Calculated properties

With rev-vdW-DF2, we obtain for I substituting for S (site 6 of 7) in Ta3WS7Se (space group Cm) (1 in 21) (remark: doubtful: it includes the strain energy of another functional's geometry) a substitution energy E_sub of 0.70 eV.